Simulation summary

formula; space group; method; result; observed
CaAcTcN4; P21/m; r²SCAN shifted to the HSE06 gap; "zero-frequency electronic refractive index 2.54; electronic part of the relative permittivity (εel) 6.44; refractive index at 589 nm 2.72; optical birefringence (λ → ∞) 0.169; birefringence at 589 nm 0.220; E_onset (direct absorption, α = 1/μm) 3.03 eV"; -
C10H10O4; P21/c; r²SCAN+rVV10 shifted to the HSE06 gap; "zero-frequency electronic refractive index 1.66; electronic part of the relative permittivity (εel) 2.75; refractive index at 589 nm 1.69; optical birefringence (λ → ∞) 0.150; birefringence at 589 nm 0.165; Abbe number 34"; -
strontium metaniobate; P63/mcm; r²SCAN shifted to the HSE06 gap; "zero-frequency electronic refractive index 2.03; electronic part of the relative permittivity (εel) 4.10; refractive index at 589 nm 2.08; optical birefringence (λ → ∞) 0.131; birefringence at 589 nm 0.145; Abbe number 29"; -
Na2Tl2PdO6; C2/m; r²SCAN shifted to the HSE06 gap; "zero-frequency electronic refractive index 2.27; electronic part of the relative permittivity (εel) 5.17; refractive index at 589 nm 2.42; optical birefringence (λ → ∞) 0.320; birefringence at 589 nm 0.393; Abbe number 11"; -
BaAg2ZrBr8; P-1; r²SCAN+rVV10 shifted to the HSE06 gap; "zero-frequency electronic refractive index 2.03; electronic part of the relative permittivity (εel) 4.11; refractive index at 589 nm 2.13; optical birefringence (λ → ∞) 0.076; birefringence at 589 nm 0.111; Abbe number 11"; -
cesium magnesium phosphate; P21/c; r²SCAN shifted to the HSE06 gap; "zero-frequency electronic refractive index 1.55; electronic part of the relative permittivity (εel) 2.41; refractive index at 589 nm 1.56; optical birefringence (λ → ∞) 0.005; birefringence at 589 nm 0.006; Abbe number 73"; -
Pt2GeO6; C2/m; r²SCAN+rVV10 shifted to the HSE06 gap; "zero-frequency electronic refractive index 2.36; electronic part of the relative permittivity (εel) 5.56; refractive index at 589 nm 2.45; optical birefringence (λ → ∞) 0.503; birefringence at 589 nm 0.557; Abbe number 21"; -
CeUO5; C2/c; r²SCAN shifted to the HSE06 gap; "zero-frequency electronic refractive index 2.21; electronic part of the relative permittivity (εel) 4.88; refractive index at 589 nm 2.31; optical birefringence (λ → ∞) 0.262; birefringence at 589 nm 0.292; Abbe number 15"; -
C24H28Nd2O26; P-1; r²SCAN+rVV10 shifted to the HSE06 gap; "zero-frequency electronic refractive index 1.76; electronic part of the relative permittivity (εel) 3.10; refractive index at 589 nm 1.84; optical birefringence (λ → ∞) 0.357; birefringence at 589 nm 0.458; Abbe number 9.3"; -
RbMnH3; P63/mmc; r²SCAN shifted to the HSE06 gap; "zero-frequency electronic refractive index 1.89; electronic part of the relative permittivity (εel) 3.58; refractive index at 589 nm 2.03; optical birefringence (λ → ∞) 0.299; birefringence at 589 nm 0.391; E_onset (direct absorption, α = 1/μm) 2.67 eV"; -
aluminum nitride; P42/mnm; r²SCAN shifted to the HSE06 gap; "zero-frequency electronic refractive index 1.97; electronic part of the relative permittivity (εel) 3.87; refractive index at 589 nm 2.00; optical birefringence (λ → ∞) 0.021; birefringence at 589 nm 0.024; Abbe number 44"; "AlN (P63mc): electronic permittivity 4.6; AlN (wurtzite, P63mc): refractive index 2.15 (300 K, infrared)"
VN2F4; P2/m; r²SCAN+U+rVV10 shifted to the HSE06 gap; "zero-frequency electronic refractive index 1.54; electronic part of the relative permittivity (εel) 2.38; refractive index at 589 nm 1.56; optical birefringence (λ → ∞) 0.279; birefringence at 589 nm 0.298; Abbe number 41"; -
MgBeSi2P4; I-4; r²SCAN shifted to the HSE06 gap; "zero-frequency electronic refractive index 2.86; electronic part of the relative permittivity (εel) 8.17; refractive index at 589 nm 3.11; optical birefringence (λ → ∞) 0.032; birefringence at 589 nm 0.046; E_onset (direct absorption, α = 1/μm) 2.79 eV"; -
RbLiTeI6; P312; r²SCAN+rVV10 shifted to the HSE06 gap; "zero-frequency electronic refractive index 2.41; electronic part of the relative permittivity (εel) 5.78; refractive index at 589 nm 2.86; optical birefringence (λ → ∞) 0.089; birefringence at 589 nm 0.219; E_onset (direct absorption, α = 1/μm) 2.54 eV"; -
HgUO4; Cmmm; r²SCAN+rVV10 shifted to the HSE06 gap; "zero-frequency electronic refractive index 2.12; electronic part of the relative permittivity (εel) 4.50; refractive index at 589 nm 2.18; optical birefringence (λ → ∞) 0.109; birefringence at 589 nm 0.101; Abbe number 24"; -
MgTi3V5O16; P1; r²SCAN+U shifted to the HSE06 gap; "zero-frequency electronic refractive index 2.44; electronic part of the relative permittivity (εel) 5.95; refractive index at 589 nm 2.30; optical birefringence (λ → ∞) 0.259; birefringence at 589 nm 1.149; E_onset (direct absorption, α = 1/μm) 1.49 eV"; -